First-principles data

| formula | symmetry | case | functional | result |
|---|---|---|---|---|
| Bi4PO4Cl | C2/m | (010) surface, 7.8 Å film | SevenNet-l3i5 (machine-learned potential) | surface energy 0.42 J/m^2 |
| ZB indium arsenide | - | tellurium incorporated on the arsenic sublattice (TeAs), 1 out of 16 | PBE | unit cell dimension a 6.224 Å; average bond length at the dopant site (4 nearest neighbors) 2.927 Å; ΔV_atom/V_atom 2.471 % |